DFT results

Q: What does r2SCAN+rVV10 give for PdSnS4 in C2/m?
A: The elastic constant (C11) is 40.5 GPa, the elastic constant (C12) is 20.2 GPa, the elastic constant (C13) is 19.6 GPa, the elastic constant (C22) is 153 GPa, the elastic constant (C23) is 40.3 GPa and the elastic constant (C33) is 147 GPa.

Q: What does r2SCAN give for Nb3CrB7 in Cmcm?
A: The elastic constant (C44) is 212 GPa, the elastic constant (C55) is 238 GPa and the elastic constant (C66) is 228 GPa.

Task: estimate the r2SCAN result for HfFe6Ga6 in Immm.
Answer: elastic constant (C11) 254 GPa, elastic constant (C12) 56.9 GPa, elastic constant (C13) 102 GPa, elastic constant (C22) 288 GPa, elastic constant (C23) 58.2 GPa and elastic constant (C33) 274 GPa

Q: What does r2SCAN give for Ba7Ta3O15 in P1?
A: The elastic constant (C11) is 142 GPa, the elastic constant (C12) is 50.8 GPa, the elastic constant (C13) is 57.1 GPa, the elastic constant (C22) is 134 GPa, the elastic constant (C23) is 51.7 GPa and the elastic constant (C33) is 144 GPa.

Task: estimate the r2SCAN result for Zr3Ir5 in Cmmm.
Answer: elastic constant (C11) 349 GPa, elastic constant (C12) 187 GPa, elastic constant (C13) 208 GPa, elastic constant (C22) 339 GPa, elastic constant (C23) 163 GPa and elastic constant (C33) 330 GPa

Task: estimate the r2SCAN result for Li4ScOsO6 in C2.
Answer: elastic constant (C44) 42.9 GPa, elastic constant (C55) 47.8 GPa, elastic constant (C66) 78.4 GPa, elastic constant (C15) 19.8 GPa, elastic constant (C25) -22.2 GPa and elastic constant (C35) -1.8 GPa

Task: estimate the r2SCAN+rVV10 result for RbKSnSeS2 in P-1.
Answer: elastic constant (C45) 0.7 GPa, elastic constant (C46) -0.1 GPa and elastic constant (C56) -0.7 GPa

Task: estimate the r2SCAN result for BiScWO6 in P-31c.
Answer: elastic constant (C11) 277 GPa, elastic constant (C12) 128 GPa, elastic constant (C13) 95.8 GPa, elastic constant (C33) 157 GPa, elastic constant (C44) 72.5 GPa and elastic constant (C15) 19.4 GPa

Task: estimate the r2SCAN+rVV10 result for C4H14N2O6S2Zn in C2/c.
Answer: elastic constant (C44) 8.7 GPa, elastic constant (C55) 17.5 GPa, elastic constant (C66) 3.7 GPa, elastic constant (C15) -7.8 GPa, elastic constant (C25) -7.9 GPa and elastic constant (C35) -9.6 GPa

Task: estimate the r2SCAN result for Fe2Ir in C2/m.
Answer: elastic constant (C44) 142 GPa, elastic constant (C55) 102 GPa, elastic constant (C66) 140 GPa, elastic constant (C15) -40.3 GPa, elastic constant (C25) 0.4 GPa and elastic constant (C35) 48.6 GPa

Task: estimate the r2SCAN result for Ca3GaSn3 in C2/m.
Answer: elastic constant (C44) 25.3 GPa, elastic constant (C55) 24.3 GPa, elastic constant (C66) 12.1 GPa, elastic constant (C15) 0.2 GPa, elastic constant (C25) 3.6 GPa and elastic constant (C35) -2.5 GPa

Task: estimate the r2SCAN result for SrCa in Pmmn.
Answer: elastic constant (C11) 28.0 GPa, elastic constant (C12) 13.4 GPa, elastic constant (C13) 2.9 GPa, elastic constant (C22) 16.3 GPa, elastic constant (C23) 13.3 GPa and elastic constant (C33) 26.0 GPa